First-principles data

r2SCAN predicts that Ga2MgSiN4 in Pmn2_1 (temperature: 300, grain: 20) has a lattice thermal conductivity along the c axis at 300 K (BTE, r2SCAN) of 77.87 W/mK. r2SCAN+rVV10 predicts that GaCdAgTe3 in I-42d (temperature: 300) has a lattice thermal conductivity along the c axis at 300 K (BTE, r2SCAN) of 1.39 W/mK. r2SCAN+rVV10 gives ilmenite-type MgGeO3 in R-3 (temperature: 300, grain: 20) a lattice thermal conductivity along the c axis at 300 K (BTE, r2SCAN) of 15.64 W/mK. Experimentally, LuVO4 (I41/amd) has a thermal conductivity of 8 W/(m K) (single crystal, along c, undoped, approximate literature average). r2SCAN predicts that scheelite-type lutetium orthovanadate (temperature: 300, grain: 20) has a lattice thermal conductivity along the c axis at 300 K (BTE, r2SCAN) of 5.42 W/mK. r2SCAN predicts that ZnThAsN in P4/nmm (temperature: 300, grain: 20) has a lattice thermal conductivity along the c axis at 300 K (BTE, r2SCAN) of 2.27 W/mK. r2SCAN gives Be2ZnTe3 in Imm2 (temperature: 300) a lattice thermal conductivity along the c axis at 300 K (BTE, r2SCAN) of 19.02 W/mK. r2SCAN predicts that Y2ScN3 in P-3m1 has a lattice thermal conductivity along the c axis at 300 K (BTE, r2SCAN) of 11.27 W/mK. r2SCAN+rVV10 gives In2CuAsTe2 in I-4m2 (temperature: 300) a lattice thermal conductivity along the c axis at 300 K (BTE, r2SCAN) of 6.62 W/mK and an isotope effect P = κ_pure/κ_nat − 1 on the lattice thermal conductivity at 300 K in vdW-corrected r2SCAN of 0.96 %. r2SCAN+rVV10 predicts that Ge2Te3 in C2/m (temperature: 300) has a lattice thermal conductivity along the c axis at 300 K (BTE, r2SCAN) of 0.34 W/mK. r2SCAN gives SnCa3Te4 in R-3m (temperature: 300) a lattice thermal conductivity along the c axis at 300 K (BTE, r2SCAN) of 1.99 W/mK. r2SCAN+rVV10 predicts that Mg2ZnO3 in Immm (temperature: 300) has a lattice thermal conductivity along the c axis at 300 K (BTE, r2SCAN) of 18.33 W/mK and an isotope effect P = κ_pure/κ_nat − 1 on the lattice thermal conductivity at 300 K in vdW-corrected r2SCAN of 2.7 %. r2SCAN+rVV10 predicts that ZnMg2S3 in Cmc2_1 (temperature: 300) has a lattice thermal conductivity along the c axis at 300 K (BTE, r2SCAN) of 15.56 W/mK. r2SCAN gives BeZn3S4 in I-42m (temperature: 300, grain: 20) a lattice thermal conductivity along the c axis at 300 K (BTE, r2SCAN) of 19.66 W/mK. r2SCAN predicts that ZnCd4O5 in Cmc2_1 (temperature: 300) has a lattice thermal conductivity along the c axis at 300 K (BTE, r2SCAN) of 7.08 W/mK. r2SCAN gives CaTi(BO3)2 in R-3 (temperature: 300) a lattice thermal conductivity along the c axis at 300 K (BTE, r2SCAN) of 6.38 W/mK. r2SCAN gives TaMgLaCaO6 in P2_1 (temperature: 300) a lattice thermal conductivity along the c axis at 300 K (BTE, r2SCAN) of 3.67 W/mK.